Simulation summary

1. AgZnPS3O in P1: DFT (LDA) (remark: doubtful: it includes the strain energy of another functional's geometry) formation energy referenced to the I-4 phases of AgZnPO4 and AgZnPS4 23.76 meV per atom